Calculated properties

[harmonic transition-state theory on r²SCAN+rVV10//rev-vdW-DF2] the reaction cyclo[C(CHCH)CHCHCHCHCH]* → cyclo[C(CHC)CHCHCHCHCH]* + H* on Ru(10-11) (remark: the same calculation in rev-vdW-DF2 missed its lab check on barriers): log10 k_f(200 °C) in s⁻¹ = 10.3, log10 k_f(300 °C) in s⁻¹ = 10.8, log10 k_f(400 °C) in s⁻¹ = 11.2, log10 of the site-normalized backward rate constant in s⁻¹ at unit coverages, 300 °C = 5.5
[harmonic transition-state theory on r²SCAN+rVV10//rev-vdW-DF2] the reaction NHN* → NH* + N* on Mo(111) (remark: the same calculation in rev-vdW-DF2 missed its lab check on barriers): log10 k_f(200 °C) in s⁻¹ = 12.1, log10 k_f(300 °C) in s⁻¹ = 12.2, log10 k_f(400 °C) in s⁻¹ = 12.4, log10 of the site-normalized backward rate constant in s⁻¹ at unit coverages, 300 °C = -5.8